Simulation summary

| Compound | System | Method | Remark | Result |
|---|---|---|---|---|
| aqueous cleavage of the Si-O bond of Si(OH)3-OAs(OH)2 (a cluster model of arsenic-doped oxide) by HO2⁻ (keeping its O-O bond) | 3 additional explicit H₂O, etchant at 1 mol L⁻¹, associative reaction path | ωB97M-V/SMD//B3LYP-D4 | this method missed its lab check | Gibbs energy of the reactant complex relative to the separated reactants (25 °C) -11.9 kJ/mol; Gibbs energy of the first transition state relative to the separated reactants (Si-O forms, 25 °C) 25.6 kJ/mol; Gibbs energy of the intermediate relative to the separated reactants (adduct, 25 °C) 9.6 kJ/mol; Gibbs energy of the second transition state relative to the separated reactants (Si-O breaks, 25 °C) 27.4 kJ/mol; Gibbs energy of the product complex relative to the separated reactants (25 °C) -6.8 kJ/mol |
| Σ5 (310)[001] symmetric tilt coincidence-site-lattice boundary in CsCl-type RhAl with Sn occupying the Al site | one segregated atom for every 0.84 nm² of boundary | PBEsol | not checked against measurements | segregation energy from a substitutional site in bulk RhAl (negative if bound) (most stable site) -1.49 eV |
| O vacancy in the vicinity of the a-SiO₂/a-La₂O₃ interface | within a-La₂O₃, 2.4 Å beyond interface 1, first shell of 3 La | HSE06 | one site in one model; a lower structure may be missing; this method missed its lab check; includes rebonding | vertical level above valence band of amorphous La2O3 (charge +2 to +1) 4.24 eV; relaxation energy after the vertical transition (charge +2 to +1) 1.04 eV; vertical level above valence band of amorphous La2O3 (charge +1 to +2) 2.14 eV; relaxation energy after the vertical transition (charge +1 to +2) 1.06 eV; mass-weighted displacement ΔQ between the charge states (+2/+1) 6.2 amu^½ Å |
| α-cristobalite SiO₂(101) with 4.9 OCH₃ per nm² | etch step (*O)3Si(OCH3) + HF(g) + HF(g) → (*O)2SiF(OCH3) + *OH + HF(g) (HF breaking the Si-O back bond, with a second HF as the proton's relay), simulation cell of 1.63 nm² | RPBE//r2SCAN+rVV10 | r2SCAN+rVV10 missed its lab check on barriers; a better way to the gas may need less | overall barrier (largest rise from any state to a later one, desorption included) 1.71 eV |
| transition state of the gas-phase abstraction Nb(N(CH3)2)5 + CH3 → Nb(CH3NCH2)(N(CH3)2)4 + CH4 | doublet PES | ωB97X-D3(BJ) | - | C-H distance (breaking bond) 1.26 Å; C-H Mayer bond order (breaking bond) 0.62; C-H distance (forming bond) 1.49 Å; C-H Mayer bond order (forming bond) 0.41 |
| amorphous MgSiO3 | reaction Si-O + H2 → Si-H + H-O of one molecule with one Si-O bond, at one 1.63 Å bond picked as typical, with the attacked Si bonded to 4 O, and the leaving O to 1 Si and 2 Mg at angles of 117° and 125° to the bond, with the molecule beside it, before it reacts | r2SCAN+rVV10 | a learned potential made the glass | Bader charge of the attacked Si 3.22 e; Bader charge of the leaving O -1.63 e; Bader charge of the molecule's attacking H -0.04 e; Bader charge of the transferred H 0.01 e |
| hydroxylated monoclinic HfO2(-111), with 2.3 terminal OH and 2.3 bridging OH per nm² | band of the C-H stretch of CH bonded to two C and Ru (5 modes per cell) at the reacting site after the step O-H* + RuCp2 → O-Ru(C5H5)* + CpH, 1.3 nm² cell | rev-vdW-DF2 | the product may have lower forms | mean length of the stretching bonds 1.090 Å |
| β-Si3N4(0001) with 6.0 NH2 and 6.0 NH per nm² | reaction N-SiH2(NHtBu)* + H → N-SiH(NHtBu)* + H2 (hydrogen abstraction by a radical; following N-H* + SiH2(NHtBu)2 → N-SiH2(NHtBu)* + tBuNH2; the grafted Si is bonded to one NH of the surface), 1.50 nm² cell | transition-state theory on HSE06-D3(BJ)//r2SCAN+rVV10 with a ωB97M-V cluster correction | not checked against measurements | log10 of the rate of crossing the barrier in s⁻¹ (from the gas at 1 Torr, per free site, 100 °C) 4.8; log10 of the rate of crossing the barrier in s⁻¹ (from the gas at 1 Torr, per free site, 200 °C) 5.0; log10 of the rate of crossing the barrier in s⁻¹ (from the gas at 1 Torr, per free site, 300 °C) 5.1; log10 of the rate of crossing the barrier in s⁻¹ (from the gas at 1 Torr, per free site, 400 °C) 5.2 |